DFT results

formula & space group & functional & cell volume per atom [Å³/atom] \\
\hline
TaW$_3$O$_8$ & Pmmm, #47 & PBEsol & 11.1 \\